Simulation summary

Eu2O2Se (P-3m1), -3% uniaxial strain along [11-20] by SevenNet-l3i5 (machine-learned potential) → energy difference ΔE with respect to the unstrained lattice 3.918 meV/atom, tension-positive uniaxial stress -2.122 GPa
Li₂TiF₆ (P-31m), [0001], [1-100] shear strain component = +1.12% by rev-vdW-DF2 → energy difference ΔE with respect to the unstrained lattice 0.179 meV/atom, shear stress 0.494 GPa
Na₂PdH₆ (Fm-3m), +3% [001] uniaxial strain by optB88-vdW → energy difference ΔE with respect to the unstrained lattice 0.638 meV/atom, tension-positive uniaxial stress 1.097 GPa
Ba3Sc2Cu2O5S2 (I4/mmm), -0.75% uniaxial strain along [001] by MACE-MPA-0 (machine-learned potential) → energy difference ΔE with respect to the unstrained lattice 0.206 meV/atom, tension-positive uniaxial stress -0.518 GPa
Cs2K2Mg4SbAs3 (I4mm), -1.5% biaxial strain in the (001) plane by mBEEF → energy difference ΔE with respect to the unstrained lattice 2.579 meV/atom, mean in-plane normal stress in the tension-positive convention -0.870 GPa
Cu₂CdGeSeTe₃ (Cm), -0.75% equibiaxial strain in (001) by r2SCAN meta-GGA → energy difference ΔE with respect to the unstrained lattice 0.615 meV/atom, mean in-plane normal stress in the tension-positive convention -0.488 GPa
zinc-blende AlAs (F-43m), ε_biax = +1% in the (111) plane, all other strains zero by DFT (PBEsol) → energy difference ΔE with respect to the unstrained lattice 2.447 meV/atom, mean in-plane normal stress in the tension-positive convention 1.712 GPa
Cs₂KRbAu₄Se₄ (Imm2), +2% [100] uniaxial strain by r2SCAN meta-GGA → energy difference ΔE with respect to the unstrained lattice 1.466 meV/atom, tension-positive uniaxial stress 0.659 GPa